DFT results

DFT (PBEsol) predicts that Hf2VRu (P4/mmm, No. 123) (remark: not the ground state; without LO-TO splitting) has a highest zone-center phonon of 235 cm⁻¹.
SevenNet-l3i5 (machine-learned potential) predicts that FeCo4In5 (P4/mmm, No. 123) (remark: without LO-TO splitting) has a highest zone-center phonon of 198 cm⁻¹.
DFT (PBEsol) predicts that Ca3BeN2O (P4/mmm, No. 123) (remark: without LO-TO splitting) has a highest zone-center phonon of 1227 cm⁻¹.
MACE-MPA-0 (machine-learned potential) predicts that FePd (Pm-3m) (remark: not the ground state; without LO-TO splitting) has a highest zone-center phonon of 178 cm⁻¹.
DFT (PBEsol) predicts that AgHf2N3 (P-3m1) (remark: without LO-TO splitting) has a highest zone-center phonon of 611 cm⁻¹.
SevenNet-l3i5 (machine-learned potential) gives Zn2SnSiO6 (R3, No. 146) (remark: without LO-TO splitting) a highest zone-center phonon of 715 cm⁻¹.
HSE06 hybrid DFT predicts that Sc4ZrHg (P4/mmm) (remark: without LO-TO splitting) has a highest zone-center phonon of 187 cm⁻¹.
MACE-MPA-0 (machine-learned potential) gives TiMn2Mg (P4/mmm, No. 123) (remark: without LO-TO splitting) a highest zone-center phonon of 309 cm⁻¹.
DFT-LDA predicts that Ti2Ag2CoCuAl2 (P-4m2, No. 115) (remark: without LO-TO splitting) has a highest zone-center phonon of 310 cm⁻¹.
MACE-MPA-0 (machine-learned potential) gives AgAu3Bi4O8 (Imm2, No. 44) (remark: without LO-TO splitting) a highest zone-center phonon of 536 cm⁻¹.
PET-MAD-S 1.6 (machine-learned potential) gives Zn2CdBe4STe6 (Cm, No. 8) (remark: without LO-TO splitting) a highest zone-center phonon of 508 cm⁻¹.
PET-MAD-S 1.6 (machine-learned potential) gives V2Re2Mo3 (C2/m, No. 12) (remark: without LO-TO splitting) a highest zone-center phonon of 241 cm⁻¹.
HSE06 hybrid DFT gives Cr7Si (Pm-3) (remark: without LO-TO splitting) a highest zone-center phonon of 413 cm⁻¹.
MACE-MPA-0 (machine-learned potential) predicts that CoRh3Bi4P4 (P1, No. 1) (remark: without LO-TO splitting) has a highest zone-center phonon of 331 cm⁻¹.
PET-OMAD-S (machine-learned potential) predicts that Cd4HgSTe4 (R3m) (remark: without LO-TO splitting) has a highest zone-center phonon of 262 cm⁻¹.
DFT (PBEsol) gives LiUFe4Sb4 (Cmmm) (remark: without LO-TO splitting) a highest zone-center phonon of 262 cm⁻¹.
DFT (PBEsol) predicts that TiTaIrNi5 (Pmm2) (remark: without LO-TO splitting) has a highest zone-center phonon of 271 cm⁻¹.
SevenNet-0 (machine-learned potential) predicts that B2Al2NP3 (P3m1) (remark: without LO-TO splitting) has a highest zone-center phonon of 801 cm⁻¹.
PET-OMat-S (machine-learned potential) predicts that Mn2Ag5Ga (Pbam) (remark: not the ground state; without LO-TO splitting) has a highest zone-center phonon of 172 cm⁻¹.
DFT (PBEsol) predicts that CoAuSn2 (P-3m1, No. 164) (remark: without LO-TO splitting) has a highest zone-center phonon of 230 cm⁻¹.
HSE06 hybrid DFT gives TiTaNbCo (F-43m, No. 216) (remark: doubtful: a missing or small moment may come from starting with too little spin, or none; without LO-TO splitting) a highest zone-center phonon of 255 cm⁻¹.
PET-OMat-S (machine-learned potential) gives Ba2WAuO6 (C2/m, No. 12) (remark: without LO-TO splitting) a highest zone-center phonon of 744 cm⁻¹.
PET-OMat-S (machine-learned potential) gives Fe2Pd9Cu (P4/mmm, No. 123) (remark: without LO-TO splitting) a highest zone-center phonon of 212 cm⁻¹.
PET-OMat-S (machine-learned potential) gives CoNiCu3 (Imm2, No. 44) (remark: without LO-TO splitting) a highest zone-center phonon of 263 cm⁻¹.
SevenNet-0 (machine-learned potential) gives HfPdCuIn (F-43m, No. 216) (remark: without LO-TO splitting) a highest zone-center phonon of 150 cm⁻¹.
MEAM (force field) gives CrFe3 (R-3m, No. 166) (remark: without LO-TO splitting) a highest zone-center phonon of 270 cm⁻¹.
r2SCAN+rVV10 gives Sb3S4 (R-3m, No. 166) (remark: without LO-TO splitting) a highest zone-center phonon of 251 cm⁻¹.
MACE-MPA-0 (machine-learned potential) predicts that VPd6Au2 (C2/m, No. 12) (remark: without LO-TO splitting) has a highest zone-center phonon of 178 cm⁻¹.
MACE-MPA-0 (machine-learned potential) predicts that Rh5Co (P-3m1, No. 164) (remark: without LO-TO splitting) has a highest zone-center phonon of 244 cm⁻¹.
PET-OMat-S (machine-learned potential) predicts that Mn2N (P63/mmc, No. 194) (remark: without LO-TO splitting) has a highest zone-center phonon of 566 cm⁻¹.
PET-OMat-S (machine-learned potential) predicts that Cs2HAuI6 (I4/mmm, No. 139) (remark: without LO-TO splitting) has a highest zone-center phonon of 583 cm⁻¹.
WC gives HfAu2 (I4/mmm, No. 139) (remark: without LO-TO splitting) a highest zone-center phonon of 153 cm⁻¹.